When MoNbS₅Te₃W₂ in Pm (-3% biaxial strain in the (001) plane) is calculated with r²SCAN+D3(BJ), the longest center-to-vertex distance in the Nb coordination polyhedron is 2.398 Å and the strain perpendicular to the (001) plane is 1.712 %.